Formula; Space group; Functional; Calculated Eg [eV]
cubic TiZn6O8; No. 225; HSE06 hybrid DFT; 3.13